According to r²SCAN, Y2RuCu in Fm-3m has a mean Bader atomic volume of yttrium of 15.4 Å³, a mean Bader atomic volume of ruthenium of 28.6 Å³ and a mean Bader atomic volume of copper of 20.8 Å³. According to r²SCAN, YPdPtSi2 in P4/nmm, no. 129 has a mean Bader atomic volume of yttrium of 15.0 Å³, a mean Bader atomic volume of palladium of 19.5 Å³, a mean Bader atomic volume of platinum of 25.8 Å³ and a mean Bader atomic volume of silicon of 12.7 Å³. At the r²SCAN level, LiY2MnS5 in Cmc21, no. 36 shows a mean Bader atomic volume of lithium of 3.6 Å³, a mean Bader atomic volume of yttrium of 14.5 Å³, a mean Bader atomic volume of manganese of 10.8 Å³ and a mean Bader atomic volume of sulfur of 26.3 Å³. At the r²SCAN level, Sc2MgFeC in P4/mmm shows a mean Bader atomic volume of scandium of 12.6 Å³, a mean Bader atomic volume of magnesium of 12.3 Å³, a mean Bader atomic volume of iron of 23.6 Å³ and a mean Bader atomic volume of carbon of 14.7 Å³. According to r²SCAN, Ca3MoN4 in Pmn21, no. 31 has a mean Bader atomic volume of calcium of 13.3 Å³, a mean Bader atomic volume of molybdenum of 12.2 Å³ and a mean Bader atomic volume of nitrogen of 19.6 Å³. At the r²SCAN level, Zr2NiPt9 in P4/mmm, no. 123 shows a mean Bader atomic volume of zirconium of 11.3 Å³, a mean Bader atomic volume of nickel of 10.4 Å³ and a mean Bader atomic volume of platinum of 17.2 Å³. According to r²SCAN, HfTi2InC in P4/mmm has a mean Bader atomic volume of hafnium of 15.1 Å³, a mean Bader atomic volume of titanium of 11.7 Å³, a mean Bader atomic volume of indium of 28.3 Å³ and a mean Bader atomic volume of carbon of 14.5 Å³. At the r²SCAN level, SrAg3Ge2 in C2/m, no. 12 shows a mean Bader atomic volume of strontium of 19.8 Å³, a mean Bader atomic volume of silver of 20.3 Å³ and a mean Bader atomic volume of germanium of 23.4 Å³.